First-principles data

formula & space group & system & measured & functional & remark & result \\
\hline
Zr3TiO8 & I-42m & +1.6% biaxial strain in the (001) plane & - & HSE06 & - & calculated smallest direct gap 5.102 eV \\
triclinic ZnBiAlSeTe$_3$ & P1 & - & - & r²SCAN & - & calculated smallest direct gap 1.182 eV \\
orthorhombic Sb$_2$MoO$_6$ & Aea2 & - & - & PBEsol & doubtful & calculated smallest direct gap 1.935 eV \\
orthorhombic Al$_4$CO$_4$ & Cmc2$_1$ & -0.5% uniaxial strain along [100] & - & HSE06 & - & calculated smallest direct gap 5.354 eV; median energy of the optical transitions 10.91 eV; energy relative to the unstrained cell 0.237 meV/atom; uniaxial stress, positive in tension -1.161 GPa \\
Pb2YNbO6 & C2/m & - & - & LDA & - & calculated smallest direct gap 2.083 eV \\
triclinic C$_4$H$_4$BI$_3$N$_2$ & P-1 & - & - & rVV10 & - & calculated smallest direct gap 1.381 eV \\
rhombohedral Mg$_3$Zn$_2$STe$_4$ & R3m & on the lattice of Cd3Zn2STe4 & - & PBEsol & - & calculated smallest direct gap 0.725 eV \\
monoclinic Rb$_2$PbBr$_4$ & C2/m & - & - & r²SCAN & - & calculated smallest direct gap 3.402 eV \\
hexagonal ZnS & P6$_3$mc & - & ZnS (zinc blende, F-43m): band gap 3.68 eV (direct, bulk) & SCAN & - & calculated smallest direct gap 2.672 eV \\
rhombohedral CS$_2$ & R-3c & - & - & r2SCAN+rVV10 & - & calculated smallest direct gap 3.186 eV \\
chalcopyrite CdGeP2 & I-42d & +2.4% biaxial strain in the (110) plane, other dimensions held & unstrained CdGeP2 (chalcopyrite, I-42d): band gap 1.72 eV & HSE06 & - & calculated smallest direct gap 1.400 eV; median energy of the optical transitions 4.603 eV; energy relative to the unstrained cell 13.20 meV/atom; mean in-plane stress, positive in tension 3.821 GPa \\
Na2SiSe3 & Cmc21 & -0.5% biaxial strain in the (001) plane & - & LDA & - & calculated smallest direct gap 2.380 eV \\
trigonal Ga$_7$AlSe$_5$S$_3$ & P3m1 & - & - & r²SCAN & - & calculated smallest direct gap 1.817 eV \\
triclinic Cu$_2$HgSiS$_2$TeSe & P1 & -3% biaxial strain in the (001) plane & - & HSE06 & - & calculated smallest direct gap 1.444 eV; hole mass (harmonic mean over directions) 0.611 m_e; energy relative to the unstrained cell 9.661 meV/atom; mean in-plane stress, positive in tension -2.342 GPa \\
tetragonal LiCa$_2$CuO$_4$ & P4/mmm & - & - & HSE06 & - & calculated smallest direct gap 2.419 eV \\
rhombohedral InAl$_4$N$_2$P$_3$ & R3m & +2% biaxial strain in the (0001) plane, other dimensions held & - & B1WC & - & calculated smallest direct gap 0.674 eV \\
C12H12S4 & P21/c & - & - & LDA & - & calculated smallest direct gap 0.902 eV \\
tetragonal CaPbMo$_2$O$_8$ & I-4 & - & - & DD-RSH-CAM & - & calculated smallest direct gap 5.303 eV \\
monoclinic GeSe$_3$ & P2$_1$/m & +0.8% biaxial strain in the (001) plane & - & LAK & doubtful: the gap is so narrow that the bands may be crossed or inverted & calculated smallest direct gap 0.484 eV \\
Mg2CdZnO4 & P3m1 & +2.4% biaxial strain in the (0001) plane & - & HISS & - & calculated smallest direct gap 3.042 eV; hole mass (harmonic mean over directions) 1.256 m_e \\
GeBi2Te4 & R-3m & +2% biaxial strain in the (10-10) plane & unstrained GeBi2Te4 (R-3m): band gap 0.2 eV (0 K) & HSE06 & - & calculated smallest direct gap 1.156 eV; hole mass (harmonic mean over directions) 0.305 m_e \\
Ga2O3 & Pnma & +0.75% uniaxial strain along [100] & unstrained Ga2O3 (β, C2/m): smallest direct gap 4.9 eV (ARPES) & HSE06+D3(BJ) & - & calculated smallest direct gap 3.461 eV \\
trigonal GaBN$_2$ & P3m1 & +1% biaxial strain in the (0001) plane & - & GW (G0W0@r2SCAN) & - & calculated smallest direct gap 4.996 eV \\
monoclinic RuO$_4$ & C2/c & +2% biaxial strain in the (001) plane & - & r2SCAN+D3(BJ) & - & calculated smallest direct gap 2.663 eV \\